formula & system & theory & remark & result \\
\hline
the reaction AlI3* → AlI2* + I* on Al/Rh-terminated RhAl(110) & - & harmonic transition-state theory on rev-vdW-DF2 & this method missed its lab check on barriers; a pose with a barely broken bond is lower; it probably has a faster way to split; no saddle, as the path falls straight to the products & log10 of the reverse rate constant in s⁻¹ at 300 °C, per site at unit coverages 10.3 \\
SiClCH3(ads) → CH3(ads) + SiCl(ads) on Si-terminated t-MoSi2(112) & - & harmonic transition-state theory on r2SCAN+rVV10//rev-vdW-DF2 & the same calculation in rev-vdW-DF2 missed its lab check on barriers; the surface itself rearranges & log10 of the reverse rate constant in s⁻¹ at 300 °C, per site at unit coverages -0.3 \\
the reaction C2* → 2 C* on Ru(0001) precovered with 11.8 F per nm² & 1.02 nm² cell & harmonic transition-state theory on r2SCAN+rVV10//rev-vdW-DF2 & the same calculation in rev-vdW-DF2 missed its lab check on clean surfaces' barriers; the barrier may be too high, as the path starts above the reactants' lowest state & log10 of the reverse rate constant in s⁻¹ at 300 °C, per site at unit coverages -3.0 \\
CH$_3$CCH* → CH$_3$CC* + H* on the Al-terminated θ-CuAl$_2$(001) surface & - & harmonic transition-state theory on r2SCAN+rVV10//rev-vdW-DF2 & the same calculation in rev-vdW-DF2 missed its lab check on barriers; the surface itself rearranges & log10 of the reverse rate constant in s⁻¹ at 300 °C, per site at unit coverages 8.8 \\
the reaction Al(CH3)* + H* → Al* + CH4* on Al-terminated Al3Ta(110) & - & harmonic transition-state theory on RPBE//rev-vdW-DF2 & - & log10 of the reverse rate constant in s⁻¹ at 300 °C, per site at unit coverages -6.9 \\
reaction MoH2Cp2* + O* → MoH2(Cp)* + cyclo[CH(O)CHCHCHCH]* on Mo(110) & - & harmonic transition-state theory on optB88-vdW//rev-vdW-DF2 & the same calculation in rev-vdW-DF2 missed its lab check on barriers & log10 of the reverse rate constant in s⁻¹ at 300 °C, per site at unit coverages 2.4 \\
the reaction hfac* + N2H4* → Hhfac* + NH2NH* on Ir(111) & Hhfac: hexafluoroacetylacetone (enol), hfac: hexafluoroacetylacetonate & harmonic transition-state theory on optB88-vdW//rev-vdW-DF2 & the same calculation in rev-vdW-DF2 missed its lab check on barriers & log10 of the reverse rate constant in s⁻¹ at 300 °C, per site at unit coverages 11.1 \\
dissociation of adsorbed CH$_3$CH$_2$OH into adsorbed CH$_2$CH$_2$OH and H on Cu(111) & - & harmonic transition-state theory on RPBE//rev-vdW-DF2 & - & log10 of the reverse rate constant in s⁻¹ at 300 °C, per site at unit coverages 7.0; reactive sticking coefficient at 300 °C (log10) -20.1 \\
SiH$_3$I* → SiH$_3$* + I* step on the Si-terminated IrSi(011) slab (axes b < a < c) & - & harmonic transition-state theory on RPBE//rev-vdW-DF2 & the saddle has no imaginary mode on a rigid slab; it probably has a faster way to split; the saddle is mainly another motion than the bond's breaking & log10 of the reverse rate constant in s⁻¹ at 300 °C, per site at unit coverages -1.2; reactive sticking coefficient at 300 °C (log10) -5.9 \\
the reaction HCl* + O* → OH* + Cl* on Si-terminated C54-TiSi2(111) & - & harmonic transition-state theory on RPBE//rev-vdW-DF2 & - & log10 of the reverse rate constant in s⁻¹ at 300 °C, per site at unit coverages 9.4 \\
reaction Sc(cyclo[CCHCHCHCH])* → Sc* + cyclo[CCHCHCHCH]* on Al/Sc-terminated Al3Sc(111) precovered with 13.8 Al per nm² & periodic surface cell of 1.16 square nanometres & harmonic transition-state theory on optB88-vdW//rev-vdW-DF2 & the same calculation in rev-vdW-DF2 missed its lab check on clean surfaces' barriers; DFT didn't follow the whole path & log10 of the reverse rate constant in s⁻¹ at 300 °C, per site at unit coverages 8.8 \\
formation of Mo(NH)I$_2$* and HI* from Mo(HI)(NH)I$_2$* on the Mo/N-terminated (001) facet of β-phase Mo$_2$N & - & harmonic transition-state theory on r2SCAN+rVV10//rev-vdW-DF2 & the same calculation in rev-vdW-DF2 missed its lab check on barriers; the program warned about an electronic state; the path may not begin at the reactant's pose; only an estimate, as no saddle converged & log10 of the reverse rate constant in s⁻¹ at 300 °C, per site at unit coverages 8.9 \\
dissociation of adsorbed N(CH$_3$)$_3$ into CH$_3$N(CH$_2$)CH$_3$* and H* on Al-terminated Al$_3$Ti(110) & - & harmonic transition-state theory on r2SCAN+rVV10//rev-vdW-DF2 & the same calculation in rev-vdW-DF2 missed its lab check on barriers; a lower minimum than the products' lies just after the saddle & log10 of the reverse rate constant in s⁻¹ at 300 °C, per site at unit coverages 2.2 \\
surface reaction RuH$_2$(PF$_3$)$_4$_ads → RuH$_2$(PF$_3$)$_3$_ads + PF$_3$_ads on RuAl(100), Al termination & - & harmonic transition-state theory on r2SCAN+rVV10//rev-vdW-DF2 & the same calculation in rev-vdW-DF2 missed its lab check on barriers; an adsorbate has partly split; only an estimate, as no saddle converged & log10 of the reverse rate constant in s⁻¹ at 300 °C, per site at unit coverages -5.8 \\
the reaction Co(CO)2(NO)* → Co(CO)2* + NO* on Si-terminated CoSi2(111) & - & harmonic transition-state theory on RPBE//rev-vdW-DF2 & only an estimate, as no saddle converged; a reactant or product has no intact minimum & log10 of the reverse rate constant in s⁻¹ at 300 °C, per site at unit coverages 4.4 \\
Pt(CH$_3$)$_2$* → Pt(CH$_3$)* + CH$_3$* over the Si-terminated (011) facet of PtSi (b < a < c) & - & harmonic transition-state theory on optB88-vdW//rev-vdW-DF2 & the same calculation in rev-vdW-DF2 missed its lab check on barriers; the barrier may be too low, as DFT didn't follow the whole path; an earlier saddle may be higher & log10 of the reverse rate constant in s⁻¹ at 300 °C, per site at unit coverages 5.4 \\